First-principles data

crystal  system  theory  remark  ⁷⁵As isotropic hyperfine coupling constant a_iso [MHz]  ⁷⁵As dipolar hyperfine coupling A_dip (A∥ = A_iso + 2A_dip) [MHz]
cubic GaAs  substitutional chlorine on the arsenic site (Cl(As)), charge +1, spin 1/2, about C3v symmetry, nucleus: As with 4 Ga at 2.44 to 2.46 Å, 2.46 Å from the atom with the most spin, mean of 3 alike  DD-PBE0 on HSE06 geometries  this charge is never the stable one; the isotropic part lacks core polarization  110  13.6